Relaxed structures from a DFT study of these cases:
- a Ge dangling bond (backed by two Ge and one O) with added SH near the interface of HfO2 on Ge(001)
- a Ge dangling bond (backed by two Ge and one O) near the interface of HfO2 on Ge(001)

They can include metastable forms and reference structures, such as a clean host or a free molecule. Learned potentials proposed many of the starting structures, and made any amorphous part.

A periodic cell (Ge88H4Hf37O86S, charge +1, net moment 1 μB), relaxed in r2SCAN:
216
Lattice="11.3521 0 0 0 11.3521 0 -0.0988 -0.4446 27.7928" pbc="T T T"
Ge 0.416 2.47 0.474
Ge 8.127 5.494 0.505
Ge 5.862 7.965 0.502
Ge 2.735 0.066 0.597
Ge 10.94 8.88 0.635
Ge 8.694 0.038 0.652
Ge 5.112 3.254 0.679
Ge 3.316 5.046 0.703
Ge 9.751 6.988 1.719
Ge 7.059 9.82 1.725
Ge 4.213 1.403 1.977
Ge 10.084 1.438 2.027
Ge 1.476 4.106 1.971
Ge 4.22 6.926 1.986
Ge 1.319 9.993 2.029
Ge 6.927 4.114 2.068
Ge 11.289 5.615 3.179
Ge 5.665 11.24 3.233
Ge 2.768 8.438 3.297
Ge 8.454 8.442 3.269
Ge 8.504 2.768 3.364
Ge 11.334 -0.012 3.54
Ge 2.787 2.704 3.483
Ge 5.649 5.624 3.497
Ge 7.088 1.274 4.713
Ge 9.909 4.244 4.737
Ge 1.353 6.987 4.686
Ge 4.23 9.865 4.712
Ge 4.221 4.157 4.832
Ge 7.079 7.076 4.81
Ge 9.87 9.82 4.767
Ge 1.411 1.361 4.943
Ge 11.316 8.398 6.142
Ge 5.683 2.714 6.157
Ge 11.301 2.821 6.227
Ge 2.775 5.598 6.155
Ge 8.503 5.644 6.191
Ge 5.631 8.471 6.19
Ge 2.852 11.246 6.234
Ge 8.471 11.249 6.178
Ge 4.284 1.331 7.625
Ge 9.878 1.342 7.592
Ge 1.401 4.217 7.63
Ge 7.08 4.167 7.565
Ge 4.19 7.019 7.572
Ge 9.925 7.027 7.63
Ge 1.384 9.804 7.576
Ge 7.071 9.864 7.62
Ge 5.682 -0.086 9.048
Ge 11.317 -0.108 8.969
Ge 2.844 2.772 9.005
Ge 8.494 2.784 9.014
Ge -0.016 5.612 9.045
Ge 5.622 5.58 8.959
Ge 2.775 8.402 9.019
Ge 8.513 8.468 9.035
Ge 1.396 1.315 10.342
Ge 7.056 7.003 10.347
Ge 7.103 1.356 10.436
Ge 9.954 4.164 10.442
Ge 4.216 9.823 10.387
Ge 4.232 4.203 10.461
Ge 1.352 7.032 10.496
Ge 9.941 9.877 10.501
Ge 2.794 -0.09 11.754
Ge 0.027 2.678 11.822
Ge 5.678 2.755 11.841
Ge 8.519 5.655 11.759
Ge 5.615 8.374 11.766
Ge 8.568 0.022 11.892
Ge 2.731 5.568 11.885
Ge -0.01 8.46 11.987
Ge 7.041 9.9 13.071
Ge 4.155 1.352 13.17
Ge 7.284 4.076 13.155
Ge 4.182 6.968 13.242
Ge 1.318 4.138 13.312
Ge 1.481 9.92 13.339
Ge 10.043 1.339 13.42
Ge 9.888 6.986 13.356
Ge 5.884 5.625 14.298
Ge 5.498 -0.191 14.441
Ge 8.181 8.346 14.532
Ge 9.131 3.277 14.624
Ge 10.812 5.09 14.553
Ge 3.177 8.726 14.633
Ge 2.623 2.54 14.672
O 6.75 7.21 14.697
Ge 0.268 0.077 14.891
O 4.38 9.984 15.244
O 1.484 1.334 15.521
H 6.314 0.473 15.566
O 5.827 5.184 16.015
H 11.261 5.349 15.978
O 3.534 2.838 16.118
O 2.565 8.453 16.233
O 7.989 8.791 16.244
O 8.744 2.984 16.34
O 10.884 10.784 16.32
O 2.983 5.629 16.353
O 8.446 5.914 16.66
Hf 6.56 7.097 16.844
O -0.024 7.911 17.03
O 4.937 8.042 17.204
O 4.31 0.519 17.321
Hf 1.815 6.896 17.427
O 8.057 0.484 17.463
O 5.774 3.011 17.493
Hf 7.489 4.164 17.454
Hf 3.974 4.399 17.534
O 2.066 10.64 17.542
Hf 3.998 9.788 17.566
Hf 2.415 1.309 17.678
Hf 6.187 1.086 17.938
O 0.238 5.644 17.919
Hf 0.233 9.71 18.023
O 2.189 3.325 18.098
Hf 8.152 9.808 18.128
Hf 9.807 6.723 18.198
O 6.092 10.258 18.198
O 5.821 5.603 18.357
O 0.491 1.195 18.549
Hf 9.716 1.547 18.462
O 7.602 7.689 18.509
O 9.851 10.889 18.783
O 2.789 5.672 18.89
O 1.86 8.326 18.895
O 9.849 8.615 18.895
O 8.03 2.694 18.97
O 10.453 3.459 18.955
O 8.312 5.236 18.954
Hf 0.891 4.269 19.273
O 3.945 9.882 19.586
O 2.877 1.121 19.728
O 5.751 0.959 19.845
O 4.236 3.757 19.852
Hf 6.771 6.423 19.913
O 0.543 10.201 20.067
O 7.763 10.155 20.107
O 10.227 6.11 20.176
Hf 9.056 4.001 20.444
O 5.952 8.15 20.493
Hf 0.987 0.855 20.611
O 10.09 1.34 20.572
Hf 5.761 10.23 20.562
Hf 2.412 9.088 20.748
O 1.251 2.867 20.809
Hf 3.39 5.421 20.846
Hf 4.422 2.079 20.858
Hf 9.622 10.343 20.89
O 1.237 5.431 21.007
O 7.849 5.425 21.315
O 3.34 7.349 21.326
O 5.361 5.769 21.459
O 10.443 3.865 21.908
Hf 10.977 6.74 21.926
O 9.544 8.545 21.898
O 8.047 2.989 22.022
O 4.171 9.544 22.048
O 2.014 10.841 21.98
O 0.901 8.319 22.148
O 5.447 0.319 22.209
O 8.367 0.129 22.269
O 10.883 -0.16 22.364
O 3.212 1.754 22.448
Hf 5.166 7.755 22.376
O 5.333 3.148 22.474
Hf 1.011 3.857 22.602
O 3.034 4.394 22.55
Hf 9.671 1.812 22.703
Hf 6.774 4.486 22.727
O 6.75 9.223 22.693
Hf 3.654 -0.1 23.244
O 9.53 6.406 23.341
O 0.348 2.034 23.406
O 6.762 6.683 23.363
Hf 0.607 9.885 23.45
O 0.622 5.681 23.503
Hf 8.376 8.175 23.617
Hf 6.905 -0.15 23.666
Hf 3.886 3.197 23.964
O 4.639 7.543 24.331
O 2.451 9.932 24.345
O 9.503 3.334 24.408
O 10.341 9.038 24.445
O 9.125 0.902 24.548
O 5.039 10.447 24.615
O 6.611 1.639 24.701
O 1.874 3.676 24.691
O 7.348 4.506 24.7
O 4.841 4.737 24.819
O 3.129 1.394 24.894
O 7.955 9.84 24.863
Hf 9.336 5.329 25.03
O 0.231 -0.127 25.128
Hf 1.149 1.688 25.241
Hf 6.068 6.299 25.29
Hf 1.418 5.605 25.407
O 2.306 7.463 25.41
O 8.119 6.959 25.457
Hf 3.88 9.056 25.501
Hf 8.162 2.426 25.59
Hf 9.676 10.608 25.579
O 10.974 5.571 26.12
O 11.217 2.47 26.639
O 5.233 7.826 26.653
S 1.046 8.209 26.774
O 8.564 4.076 26.935
O 8.466 0.577 26.962
O 2.566 5.089 26.975
H 5.495 2.414 27.061
O 3.519 9.995 27.266
O 1.581 0.864 27.567
O 6.661 6.048 27.601
O 9.796 9.744 27.597
H 1.891 7.733 27.704

A periodic cell (Ge88H4Hf37O86S, charge +2), relaxed in r2SCAN:
216
Lattice="11.3521 0 0 0 11.3521 0 -0.0988 -0.4446 27.7928" pbc="T T T"
Ge 0.394 2.473 0.456
Ge 8.1 5.481 0.499
Ge 5.881 7.975 0.519
Ge 8.732 0.003 0.644
Ge 2.778 0.142 0.604
Ge 5.094 3.307 0.614
Ge 10.947 8.814 0.578
Ge 3.312 5.146 0.651
Ge 9.746 6.949 1.708
Ge 7.079 9.825 1.724
Ge 1.487 4.136 1.906
Ge 1.366 9.968 1.949
Ge 10.094 1.427 2.017
Ge 4.245 1.47 1.976
Ge 4.25 6.939 2.011
Ge 6.908 4.103 2.058
Ge 11.31 5.612 3.163
Ge 5.682 11.265 3.217
Ge 8.507 2.762 3.346
Ge 8.48 8.448 3.257
Ge 2.788 8.45 3.292
Ge 0.014 -0.044 3.484
Ge 2.795 2.752 3.457
Ge 5.666 5.621 3.505
Ge 7.101 1.279 4.711
Ge 9.921 4.24 4.715
Ge 1.366 6.996 4.673
Ge 4.249 9.881 4.697
Ge 4.226 4.17 4.837
Ge 7.106 7.075 4.799
Ge 9.899 9.821 4.753
Ge 1.429 1.357 4.89
Ge -0.02 8.399 6.137
Ge 2.868 -0.092 6.213
Ge 5.691 2.718 6.152
Ge 11.316 2.806 6.195
Ge 2.784 5.612 6.154
Ge 8.525 5.642 6.182
Ge 5.652 8.478 6.171
Ge 8.494 11.251 6.163
Ge 4.296 1.333 7.619
Ge 9.894 1.345 7.581
Ge 1.411 4.21 7.609
Ge 7.093 4.172 7.556
Ge 4.207 7.031 7.562
Ge 9.942 7.027 7.624
Ge 1.402 9.815 7.562
Ge 7.09 9.865 7.606
Ge 5.636 5.586 8.949
Ge -0.021 -0.105 8.96
Ge 5.698 -0.086 9.037
Ge 2.854 2.775 8.996
Ge 8.508 2.786 9.004
Ge 0 5.606 9.032
Ge 2.792 8.412 9.01
Ge 8.526 8.468 9.027
Ge 1.409 1.317 10.337
Ge 7.067 7.007 10.342
Ge 7.116 1.357 10.428
Ge 9.967 4.166 10.435
Ge 4.232 9.828 10.385
Ge 4.245 4.207 10.452
Ge 1.368 7.032 10.483
Ge 9.953 9.879 10.492
Ge 2.808 -0.086 11.751
Ge 0.037 2.678 11.815
Ge 5.69 2.756 11.832
Ge 8.532 5.657 11.752
Ge 5.628 8.375 11.767
Ge 8.578 0.021 11.887
Ge 2.746 5.571 11.879
Ge 0.001 8.458 11.975
Ge 7.298 4.076 13.146
Ge 7.053 9.9 13.075
Ge 4.17 1.355 13.17
Ge 4.195 6.967 13.244
Ge 1.33 4.137 13.304
Ge 9.899 6.988 13.349
Ge 1.492 9.917 13.33
Ge 10.053 1.339 13.415
Ge 5.902 5.623 14.296
Ge 5.503 -0.195 14.442
Ge 10.824 5.09 14.544
Ge 8.194 8.347 14.537
Ge 9.142 3.277 14.621
Ge 3.179 8.721 14.635
Ge 2.633 2.541 14.672
O 6.762 7.211 14.702
Ge 0.277 0.073 14.882
O 4.375 9.987 15.248
O 1.495 1.328 15.52
H 6.313 0.467 15.575
O 5.851 5.177 16.016
H 11.274 5.357 15.966
O 3.521 2.834 16.138
O 2.56 8.45 16.237
O 8.747 2.986 16.341
O 8 8.787 16.256
O 10.896 10.781 16.315
O 2.99 5.629 16.375
O 8.453 5.922 16.669
Hf 6.562 7.098 16.844
O -0.037 7.91 17.039
O 4.943 8.05 17.197
O 4.313 0.516 17.326
Hf 7.488 4.165 17.444
Hf 1.808 6.892 17.432
O 8.058 0.48 17.472
O 5.772 3.013 17.511
Hf 3.971 4.398 17.554
Hf 3.996 9.788 17.564
O 2.068 10.64 17.551
Hf 2.418 1.313 17.66
Hf 6.189 1.086 17.939
O 0.228 5.644 17.927
Hf 0.235 9.71 18.015
O 2.19 3.322 18.123
Hf 8.152 9.804 18.136
Hf 9.799 6.726 18.201
O 6.094 10.255 18.223
O 5.799 5.61 18.36
Hf 9.72 1.541 18.463
O 7.595 7.69 18.523
O 0.499 1.192 18.552
O 9.86 10.881 18.776
O 2.771 5.67 18.917
O 1.855 8.319 18.898
O 9.855 8.61 18.933
O 8.039 2.688 18.977
O 10.452 3.447 18.971
O 8.291 5.236 18.955
Hf 0.884 4.276 19.282
O 3.939 9.873 19.589
O 2.886 1.119 19.731
O 5.758 0.961 19.848
O 4.234 3.764 19.884
Hf 6.746 6.425 19.916
O 7.776 10.139 20.119
O 0.55 10.195 20.073
O 10.217 6.076 20.183
Hf 9.04 4.008 20.436
O 5.924 8.142 20.513
Hf 1.003 0.852 20.599
O 10.133 1.304 20.589
Hf 5.769 10.221 20.554
Hf 2.405 9.08 20.739
O 1.254 2.864 20.814
Hf 4.423 2.073 20.857
Hf 3.368 5.413 20.874
Hf 9.656 10.301 20.878
O 1.218 5.417 21.041
O 7.833 5.439 21.32
O 3.322 7.346 21.341
O 5.339 5.766 21.483
O 10.431 3.836 21.91
Hf 10.933 6.719 21.934
O 9.518 8.497 21.892
O 8.032 2.991 22.009
O 1.998 10.82 22.014
O 0.887 8.279 22.148
O 4.168 9.557 22.051
O 8.376 0.148 22.238
O 5.437 0.337 22.205
O 10.866 -0.256 22.406
O 3.187 1.756 22.435
Hf 5.127 7.762 22.396
O 5.312 3.149 22.512
Hf 0.989 3.819 22.602
O 3 4.407 22.607
Hf 9.668 1.804 22.682
Hf 6.766 4.485 22.722
O 6.729 9.24 22.692
Hf 3.647 -0.085 23.213
O 0.34 1.991 23.405
O 9.482 6.381 23.352
O 6.694 6.713 23.388
O 0.562 5.636 23.542
Hf 0.632 9.818 23.47
Hf 6.945 -0.115 23.624
Hf 8.346 8.171 23.612
Hf 3.869 3.2 23.982
O 9.469 3.347 24.407
O 4.519 7.574 24.375
O 10.323 8.994 24.439
O 2.534 9.857 24.372
O 9.205 0.882 24.541
O 5.117 10.559 24.621
O 6.69 1.643 24.703
O 7.296 4.561 24.692
O 1.835 3.62 24.76
O 7.949 9.854 24.839
O 3.121 1.36 24.877
O 4.777 4.73 24.892
Hf 9.248 5.332 25.045
O 0.282 -0.22 25.157
Hf 1.138 1.62 25.245
Hf 6.011 6.302 25.3
Hf 1.256 5.483 25.437
O 8.074 6.981 25.466
O 1.463 7.595 25.491
Hf 4.064 9.231 25.522
Hf 8.237 2.361 25.63
Hf 9.688 10.565 25.556
O 10.88 5.532 26.223
O 11.16 2.417 26.61
O 5.239 7.864 26.673
O 8.521 4.055 26.928
S 1.285 8.35 26.852
O 8.498 0.533 26.951
H 5.5 2.437 27.015
O 2.562 5.418 26.982
O 3.628 10.139 27.264
O 1.592 0.896 27.547
O 6.643 6.048 27.595
O 9.837 9.701 27.567
H 1.92 7.497 27.712

A periodic cell (Ge88H4Hf37O86S, charge +1, net moment 1 μB), relaxed in r2SCAN:
216
Lattice="11.3521 0 0 0 11.3521 0 -0.0988 -0.4446 27.7928" pbc="T T T"
Ge 10.999 8.778 0.275
Ge 0.439 2.5 0.473
Ge 8.146 5.517 0.529
Ge 5.912 7.997 0.549
Ge 8.722 0.078 0.617
Ge 2.786 0.143 0.653
Ge 5.102 3.295 0.654
Ge 3.325 5.13 0.674
Ge 9.81 7.005 1.705
Ge 7.106 9.861 1.734
Ge 1.311 9.9 1.855
Ge 4.233 1.48 2.026
Ge 10.105 1.454 2.011
Ge 1.502 4.149 1.954
Ge 4.255 6.951 2.01
Ge 6.927 4.122 2.055
Ge 11.288 5.615 3.178
Ge 8.498 8.45 3.249
Ge 5.682 11.268 3.234
Ge 2.769 8.466 3.26
Ge 8.514 2.776 3.353
Ge 0.038 11.285 3.428
Ge 2.799 2.764 3.503
Ge 5.672 5.627 3.505
Ge 7.11 1.285 4.715
Ge 9.926 4.237 4.736
Ge 1.369 7 4.664
Ge 9.911 9.833 4.737
Ge 4.237 9.872 4.692
Ge 7.109 7.092 4.797
Ge 1.411 1.338 4.883
Ge 4.238 4.188 4.858
Ge -0.017 8.405 6.128
Ge 2.862 -0.096 6.209
Ge 5.699 2.722 6.159
Ge 11.311 2.788 6.203
Ge 2.781 5.625 6.161
Ge 8.52 5.649 6.182
Ge 5.641 8.475 6.173
Ge 8.502 11.251 6.16
Ge 4.292 1.332 7.614
Ge 9.892 1.337 7.594
Ge 1.408 4.205 7.605
Ge 7.096 4.176 7.564
Ge 4.203 7.035 7.575
Ge 9.942 7.033 7.62
Ge 1.4 9.812 7.565
Ge 7.088 9.864 7.599
Ge -0.023 -0.113 8.969
Ge 5.696 -0.088 9.034
Ge 2.852 2.773 8.995
Ge 8.506 2.784 9.011
Ge -0.004 5.604 9.029
Ge 5.632 5.585 8.956
Ge 2.785 8.412 9.019
Ge 8.524 8.469 9.025
Ge 1.407 1.315 10.339
Ge 7.066 7.007 10.343
Ge 7.111 1.354 10.43
Ge 9.966 4.165 10.438
Ge 4.23 9.828 10.387
Ge 4.24 4.202 10.456
Ge 1.361 7.027 10.486
Ge 9.949 9.873 10.498
Ge 2.806 -0.087 11.755
Ge 0.034 2.675 11.82
Ge 5.684 2.751 11.837
Ge 8.529 5.656 11.755
Ge 5.624 8.372 11.769
Ge 8.573 0.017 11.891
Ge 2.739 5.565 11.883
Ge -0.005 8.452 11.98
Ge 7.292 4.074 13.147
Ge 7.049 9.895 13.079
Ge 4.165 1.351 13.179
Ge 4.19 6.962 13.245
Ge 1.325 4.133 13.312
Ge 1.488 9.913 13.332
Ge 10.046 1.336 13.42
Ge 9.895 6.982 13.357
Ge 5.894 5.617 14.303
Ge 5.498 -0.203 14.448
Ge 8.187 8.339 14.542
Ge 9.13 3.274 14.625
Ge 10.818 5.083 14.551
Ge 3.174 8.715 14.639
Ge 2.626 2.535 14.681
O 6.754 7.205 14.709
Ge 0.269 0.065 14.885
O 4.375 9.975 15.254
O 1.486 1.321 15.526
H 6.31 0.458 15.581
O 5.844 5.171 16.023
H 11.266 5.347 15.974
O 3.514 2.827 16.147
O 2.556 8.441 16.24
O 8.726 2.986 16.341
O 7.99 8.779 16.259
O 10.889 10.766 16.316
O 2.982 5.619 16.384
O 8.446 5.915 16.68
Hf 6.553 7.091 16.852
O -0.035 7.901 17.04
O 4.929 8.034 17.208
O 4.299 0.507 17.324
Hf 1.803 6.887 17.439
O 8.056 0.477 17.481
O 5.763 3.004 17.517
Hf 7.477 4.158 17.46
Hf 3.96 4.387 17.567
Hf 3.989 9.777 17.574
O 2.059 10.629 17.554
Hf 2.405 1.304 17.67
Hf 6.177 1.071 17.933
O 0.221 5.638 17.938
Hf 0.227 9.7 18.021
O 2.174 3.315 18.127
Hf 8.146 9.796 18.138
Hf 9.792 6.711 18.21
O 6.086 10.247 18.206
O 5.794 5.601 18.37
Hf 9.714 1.532 18.482
O 7.58 7.685 18.53
O 0.487 1.179 18.552
O 9.853 10.869 18.784
O 2.761 5.664 18.925
O 1.854 8.313 18.905
O 9.845 8.596 18.92
O 8.032 2.689 18.989
O 10.443 3.443 18.977
O 8.285 5.235 18.967
Hf 0.875 4.27 19.295
O 3.937 9.865 19.597
O 2.875 1.106 19.733
O 5.749 0.951 19.838
O 4.22 3.759 19.876
Hf 6.735 6.424 19.928
O 7.763 10.126 20.114
O 0.547 10.185 20.076
O 10.209 6.069 20.199
Hf 9.029 4.003 20.451
O 5.91 8.136 20.526
Hf 0.991 0.835 20.611
O 10.127 1.294 20.589
Hf 5.765 10.216 20.573
O 1.249 2.848 20.809
Hf 2.4 9.077 20.752
Hf 4.417 2.066 20.853
Hf 3.365 5.412 20.882
Hf 9.637 10.306 20.893
O 1.212 5.409 21.053
O 7.82 5.433 21.331
O 3.31 7.344 21.363
O 5.329 5.769 21.492
O 10.429 3.798 21.904
O 9.507 8.501 21.888
O 8.023 2.993 22.03
Hf 10.933 6.71 21.95
O 1.992 10.816 22.02
O 4.16 9.557 22.058
O 8.369 0.142 22.215
O 5.434 0.342 22.191
O 0.875 8.279 22.164
O 10.866 -0.253 22.412
O 3.184 1.757 22.438
Hf 5.117 7.767 22.421
O 5.308 3.154 22.477
Hf 0.998 3.791 22.607
O 3.001 4.4 22.6
Hf 9.665 1.811 22.692
Hf 6.747 4.495 22.739
O 6.721 9.252 22.684
Hf 3.652 -0.085 23.225
O 0.331 1.985 23.426
O 9.468 6.397 23.351
O 6.694 6.71 23.394
Hf 0.633 9.822 23.492
Hf 6.944 -0.081 23.635
O 0.497 5.564 23.553
Hf 8.339 8.188 23.612
Hf 3.893 3.191 23.978
O 9.476 3.349 24.425
O 4.56 7.626 24.412
O 10.296 9.03 24.431
O 2.542 9.886 24.395
O 9.079 0.902 24.514
O 5.127 10.596 24.608
O 6.593 1.702 24.664
O 1.865 3.597 24.727
O 7.31 4.543 24.71
O 4.81 4.752 24.837
O 7.915 9.861 24.844
O 3.147 1.362 24.882
Hf 9.261 5.338 25.049
O 0.248 -0.187 25.159
Hf 1.169 1.62 25.267
Hf 6.023 6.332 25.32
O 1.49 7.47 25.265
Hf 1.228 5.426 25.45
O 8.07 6.989 25.462
Hf 9.65 10.606 25.545
Hf 8.14 2.432 25.604
Hf 4.093 9.283 25.595
O 10.857 5.53 26.253
O -0.085 2.503 26.624
S 1.725 8.294 26.596
O 5.269 7.898 26.702
O 8.438 0.631 26.934
O 8.509 4.075 26.939
H 5.48 2.419 27.044
O 2.559 5.327 26.971
O 3.759 10.285 27.306
H 2.142 7.322 27.463
O 9.809 9.818 27.525
O 1.611 0.897 27.563
O 6.667 6.073 27.618

A periodic cell (Ge88H4Hf37O86S, charge +2), relaxed in r2SCAN:
216
Lattice="11.3521 0 0 0 11.3521 0 -0.0988 -0.4446 27.7928" pbc="T T T"
Ge 0.367 2.481 0.458
Ge 8.11 5.484 0.497
Ge 5.89 7.975 0.518
Ge 2.781 0.176 0.613
Ge 5.096 3.318 0.612
Ge 3.304 5.149 0.643
Ge 10.968 8.817 0.593
Ge 8.741 11.339 0.659
Ge 9.761 6.951 1.711
Ge 7.083 9.82 1.733
Ge 1.48 4.14 1.9
Ge 10.091 1.425 2.03
Ge 4.262 1.484 1.984
Ge 4.244 6.945 1.996
Ge 1.374 9.983 1.952
Ge 6.911 4.11 2.056
Ge 11.315 5.614 3.171
Ge 5.686 11.265 3.224
Ge 8.504 2.767 3.35
Ge 8.49 8.448 3.261
Ge 2.792 8.456 3.283
Ge 0.024 -0.037 3.492
Ge 2.791 2.757 3.454
Ge 5.663 5.631 3.495
Ge 7.102 1.283 4.715
Ge 9.922 4.243 4.718
Ge 1.371 7.004 4.673
Ge 4.247 9.882 4.698
Ge 4.227 4.177 4.831
Ge 7.107 7.077 4.797
Ge 9.904 9.826 4.755
Ge 1.432 1.365 4.897
Ge -0.016 8.404 6.139
Ge 2.87 -0.088 6.216
Ge 8.497 -0.097 6.165
Ge 5.689 2.724 6.151
Ge 11.318 2.812 6.199
Ge 2.787 5.618 6.153
Ge 8.524 5.645 6.182
Ge 5.655 8.482 6.171
Ge 4.298 1.338 7.62
Ge 9.897 1.348 7.583
Ge 1.413 4.217 7.61
Ge 7.094 4.175 7.556
Ge 4.21 7.035 7.562
Ge 9.943 7.031 7.623
Ge 1.404 9.819 7.564
Ge 7.092 9.869 7.607
Ge -0.019 -0.102 8.962
Ge 5.7 -0.082 9.038
Ge 2.856 2.779 8.996
Ge 8.508 2.789 9.005
Ge 0.002 5.611 9.033
Ge 5.637 5.59 8.95
Ge 2.795 8.416 9.011
Ge 8.528 8.472 9.027
Ge 1.411 1.321 10.337
Ge 7.069 7.011 10.342
Ge 7.118 1.36 10.429
Ge 9.969 4.17 10.434
Ge 4.235 9.832 10.386
Ge 4.246 4.21 10.453
Ge 1.37 7.036 10.484
Ge 9.954 9.882 10.493
Ge 2.81 -0.082 11.752
Ge 0.039 2.681 11.815
Ge 5.691 2.76 11.832
Ge 8.534 5.661 11.751
Ge 5.63 8.379 11.768
Ge 8.579 0.024 11.889
Ge 2.747 5.574 11.88
Ge 0.002 8.462 11.975
Ge 7.301 4.079 13.144
Ge 7.054 9.903 13.078
Ge 4.171 1.359 13.17
Ge 4.197 6.97 13.244
Ge 1.331 4.14 13.305
Ge 9.9 6.991 13.35
Ge 1.493 9.92 13.33
Ge 10.055 1.342 13.415
Ge 5.905 5.626 14.295
Ge 5.504 -0.192 14.444
Ge 10.825 5.092 14.543
Ge 8.197 8.35 14.541
Ge 9.142 3.279 14.619
Ge 3.179 8.723 14.635
Ge 2.634 2.542 14.673
O 6.765 7.214 14.704
Ge 0.278 0.075 14.882
O 4.372 9.992 15.248
O 1.496 1.329 15.522
H 6.312 0.468 15.578
O 5.855 5.177 16.015
H 11.273 5.358 15.966
O 3.523 2.834 16.139
O 2.56 8.45 16.238
O 8.745 2.986 16.338
O 8.003 8.788 16.261
O 10.898 10.783 16.316
O 2.99 5.629 16.373
O 8.454 5.922 16.669
Hf 6.563 7.098 16.845
O -0.041 7.909 17.038
O 4.947 8.056 17.191
O 4.316 0.518 17.331
Hf 7.486 4.164 17.44
Hf 1.805 6.891 17.429
O 8.06 0.476 17.474
O 5.771 3.014 17.512
Hf 3.97 4.399 17.553
Hf 3.997 9.791 17.56
O 2.068 10.64 17.552
Hf 2.418 1.313 17.664
Hf 6.193 1.089 17.946
O 0.225 5.642 17.925
Hf 0.235 9.709 18.015
O 2.191 3.322 18.124
Hf 8.152 9.803 18.143
Hf 9.796 6.725 18.2
O 6.096 10.255 18.234
O 5.792 5.612 18.359
Hf 9.721 1.536 18.466
O 7.595 7.688 18.526
O 0.501 1.192 18.557
O 9.863 10.878 18.776
O 2.77 5.67 18.914
O 1.849 8.316 18.896
O 9.855 8.608 18.938
O 8.036 2.68 18.976
O 10.447 3.442 18.973
O 8.283 5.231 18.954
Hf 0.879 4.273 19.279
O 3.937 9.87 19.585
O 2.886 1.116 19.735
O 5.757 0.962 19.853
O 4.234 3.763 19.89
Hf 6.742 6.421 19.916
O 0.55 10.196 20.073
O 7.78 10.151 20.129
O 10.211 6.068 20.178
Hf 9.033 4.005 20.435
O 5.923 8.141 20.511
Hf 1.007 0.853 20.608
O 10.137 1.291 20.598
Hf 5.767 10.219 20.55
Hf 2.405 9.079 20.734
O 1.253 2.866 20.811
Hf 4.421 2.071 20.863
Hf 3.363 5.412 20.871
Hf 9.666 10.3 20.88
O 1.214 5.414 21.035
O 7.827 5.436 21.32
O 3.32 7.346 21.335
O 5.333 5.763 21.485
O 10.426 3.831 21.906
Hf 10.926 6.715 21.928
O 9.516 8.493 21.884
O 8.027 2.991 22.009
O 4.167 9.558 22.047
O 1.994 10.813 22.015
O 0.888 8.268 22.139
O 5.424 0.342 22.207
O 8.381 0.157 22.271
O 10.868 -0.282 22.417
O 3.175 1.755 22.434
Hf 5.122 7.762 22.393
O 5.306 3.138 22.532
Hf 0.98 3.818 22.599
O 2.991 4.412 22.608
Hf 9.663 1.805 22.69
Hf 6.761 4.482 22.726
O 6.723 9.245 22.686
Hf 3.634 -0.087 23.215
O 9.476 6.381 23.346
O 0.348 1.971 23.386
O 6.694 6.727 23.379
O 0.559 5.639 23.53
Hf 0.636 9.792 23.469
Hf 6.922 -0.122 23.617
Hf 8.345 8.173 23.605
Hf 3.848 3.209 23.984
O 9.475 3.359 24.401
O 4.519 7.57 24.374
O 10.322 8.979 24.431
O 2.544 9.83 24.364
O 9.339 0.89 24.578
O 5.111 10.571 24.624
O 6.791 1.621 24.721
O 7.293 4.597 24.683
O 1.807 3.615 24.752
O 7.955 9.869 24.829
O 3.096 1.358 24.875
O 4.773 4.732 24.886
Hf 9.244 5.339 25.042
O 0.332 -0.28 25.204
Hf 1.113 1.611 25.236
Hf 6.018 6.305 25.292
Hf 1.257 5.494 25.427
O 8.077 7 25.46
O 1.445 7.608 25.502
Hf 4.076 9.227 25.524
Hf 9.698 10.539 25.562
Hf 8.331 2.323 25.669
O 10.882 5.529 26.219
O 11.1 2.376 26.605
H 1.088 9.537 26.585
O 5.265 7.886 26.672
O 8.53 4.059 26.925
S 1.363 8.242 26.939
O 8.513 0.511 26.962
H 5.5 2.435 27.017
O 2.559 5.369 26.956
O 3.564 10.18 27.216
O 1.582 0.922 27.56
O 6.653 6.051 27.591
O 9.837 9.686 27.576
